Simulation summary

PuHICl in R3m, #160
functional: r2SCAN+rVV10
largest spin moment within a sphere: 4.33 μB

Pd4In3Ga in R3
functional: DFT-r2SCAN
reflectance (450 nm): 52 %
reflectance (550 nm): 62 %
reflectance (633 nm): 64 %
reflectance (650 nm): 64 %

Pd2CuSn in Pmma, #51
functional: DFT-r2SCAN
plasma frequency: 4.87 eV
rms Fermi velocity: 4.74 ×10⁵ m/s
resistivity times mean free path: 11.1 ×10⁻¹⁶ Ω m²
lowest plasma frequency: 4.51 eV
highest plasma frequency: 5.05 eV
resistivity times mean free path along best axis: 10.8 ×10⁻¹⁶ Ω m²

SrPdAl9 in P63/mmc, #194
functional: DFT-r2SCAN
resistivity times mean free path along worst axis: 23.9 ×10⁻¹⁶ Ω m²

NaCuOsO5 in C2/c, #15
functional: r2SCAN+U
energy above hull: 104 meV/atom
density: 5.85 g/cm³
formation energy with spin-orbit coupling: -1.186 eV/atom

Ca5LaMg6 in Immm, #71
functional: DFT-r2SCAN
plasma frequency: 3.21 eV
rms Fermi velocity: 3.75 ×10⁵ m/s
resistivity times mean free path: 19.8 ×10⁻¹⁶ Ω m²
lowest plasma frequency: 3.17 eV
highest plasma frequency: 3.24 eV
resistivity times mean free path along best axis: 18.4 ×10⁻¹⁶ Ω m²

La3RuAl3Si2 in P-62m, #189
functional: DFT-r2SCAN
nearest neighbours (Ru–Al): 2.74 Å
nearest neighbours (Al–Si): 2.88 Å
nearest neighbours (La–Ru): 2.94 Å

NaMnAsO4 in Pnma, #62
functional: r2SCAN+U
distance to the next valence band of its spin: 0.00 eV

Li2CaAl2Ge2 in R-3m, #166
functional: DFT-r2SCAN
mean Bader charge (Li): 0.85 e
mean Bader charge (Ca): 1.41 e
mean Bader charge (Al): 0.82 e
mean Bader charge (Ge): -2.37 e

Ba5Co4MnO14 in P21, #4
functional: r2SCAN+U
mean electron effective mass: 9.20 m_e

SrCaCu2 in R3m, #160
functional: r2SCAN+rVV10
mean Bader basin volume (Sr): 29.1 Å³
mean Bader basin volume (Ca): 30.9 Å³
mean Bader basin volume (Cu): 26.6 Å³

SrCu6Ga4 in P-6m2, #187
functional: DFT-r2SCAN
width of hyperbolic range: 0.00 eV
mean interband ε2 from 800 to 2500 nm: 47

Ag3MgF6 in P21/c, #14
functional: DFT-r2SCAN
magnetisation: 0.087 T

BiCuCr2O8 in I-4m2, #119
functional: r2SCAN+U
electrons per atom (filled shells, Cr 3d): 3.9
band centre from the valence band top (filled shells, Cr 3d): -5.03 eV
electrons per atom (filled shells, O 2p): 4.7
band centre from the valence band top (filled shells, O 2p): -3.64 eV

Nb2Te in C2/m, #12
functional: DFT-r2SCAN
elastic constant (C11): 145 GPa
elastic constant (C12): 61.0 GPa
elastic constant (C13): 65.2 GPa
elastic constant (C22): 195 GPa
elastic constant (C23): 75.4 GPa
elastic constant (C33): 189 GPa

Rh8Ir in I4/mmm, #139
functional: DFT-r2SCAN
mean Bader basin volume (Rh): 13.6 Å³
mean Bader basin volume (Ir): 15.1 Å³

SrNi2F8 in C2, #5
functional: r2SCAN+U
net magnetic moment: 0.2 μB/atom

CsAg7S4 in P4/n, #85
functional: r2SCAN shifted to the HSE06 gap
refractive index at 589 nm (across c): 3.14
refractive index at 589 nm (along c): 2.93

LaCuZn4 in P-6m2, #187
functional: DFT-r2SCAN
resistivity times mean free path along worst axis: 15.6 ×10⁻¹⁶ Ω m²

YSc2Ir in Cmcm, #63
functional: DFT-r2SCAN
states at the Fermi level per eV per atom of its element (Y 4d): 1.28
states at the Fermi level per eV per atom of its element (Sc 3d): 1.14
states at the Fermi level per eV per atom of its element (Ir 5d): 0.20

Cs2RbCeF6 in P21/c, #14
functional: r2SCAN+U shifted to the HSE06 gap
onset of direct absorption at 1 per μm: 5.22 eV
calculated onset above band gap: 1.40 eV
onset of direct absorption at 10 per μm: 9.29 eV
direct absorption at 589 nm: 0.00 per μm
efficiency of an ideal solar cell 0.5 μm thick by direct absorption: 0.0 %

Y6SbAs2S3 in C2/m, #12
functional: DFT-r2SCAN
mean Bader charge (Y): 1.77 e
mean Bader charge (Sb): -1.78 e
mean Bader charge (As): -1.95 e
mean Bader charge (S): -1.64 e

BiNiSe in P213, #198
functional: DFT-r2SCAN
mean Bader basin volume (Bi): 24.1 Å³
mean Bader basin volume (Ni): 13.1 Å³
mean Bader basin volume (Se): 23.0 Å³

BaCd2Ge2 in I4/mmm, #139
functional: DFT-r2SCAN
nearest neighbours (Ge–Ge): 2.55 Å
nearest neighbours (Cd–Ge): 2.82 Å
nearest neighbours (Ba–Ge): 3.59 Å